Simulation summary

As2 In2 Mg1 [P6_3/mmc], (11-20) surface, 8.1 Å film by HSE → electron affinity (EA) 4.0 eV
SrAg2SbAs [P4/nmm], (100) surface, 11.5 Å film by HSE → average DOS within approximately ±0.2 eV of the Fermi level 0.383 states/eV per atom
Ca3Ta3WN7Cl [Cm], close pair by r2SCAN+SOC (remark: doubtful: it includes the strain energy of another functional's geometry) → pair interaction energy (negative = attractive) -3.797 eV
In6 S1 Se5 [P3m1], P-on-S substitution, 1 in 4 by MS1 (remark: doubtful: it includes the strain energy of another functional's geometry) → substitution energy E_sub 1.8 eV
Cu1 Ge1 P2, (110)-oriented slab, about 8 Å thick (on the ordered crystal's own axes), with As for the outermost P by DFT-LDA → average DOS within approximately ±0.2 eV of the Fermi level 0.310 states/eV per atom
C1 Si11 [P-4m2], neutral native C interstitial, 48-atom cell by r²SCAN → average DOS within approximately ±0.4 eV of the Fermi level 0.098 states/eV per atom
silver aluminum telluride (AgAlTe2) [P2_1/c] by PET-OMat-S (machine-learned potential) → bulk modulus K 33 GPa
CaSn2Br6 [C2/m], sheet, 1 layer by rVV10 → CBM effective mass 0.44 m_0
Mn1 Ni2 Zn1 [Fm-3m], (110) surface, 4.0 Å film by GGA-PBEsol → E_surf 1.9 J m-2
Y2RuNi [P4/mmm] by DFT-LDA (remark: doubtful) → average DOS within approximately ±0.2 eV of the Fermi level 0.492 states/eV per atom, Fermi velocity averaged over the Fermi surface 4.001 10⁵ m/s
Pd3AgCu2 [P4/mmm] by HSE → average DOS within approximately ±0.4 eV of the Fermi level 0.373 states/eV per atom
As2 Cl2 Hg3 [P-1] by rev-vdW-DF2 → volume per atom 29 Å^3/atom
Ba1 Ga2 Ni1 [Cmcm], (001) surface, 7.1 Å film by HSE → calculated E_gap 0.0 eV
Cd1 Mg2 Se5 Zn2 [I-4m2], (100) surface, 8.2 Å film by HSE → valence band maximum below the vacuum level 6.4 eV
Ba1 O2 Rb2 [C2/m], F-on-O substitution, 1 in 14 by vdW-DF-cx (remark: doubtful: it includes the strain energy of another functional's geometry) → substitution energy E_sub -1.9 eV
ZrNiAuAl [P-6m2], neutral Au vacancy, 32-atom cell by WC → average DOS within approximately ±0.4 eV of the Fermi level 0.555 states/eV per atom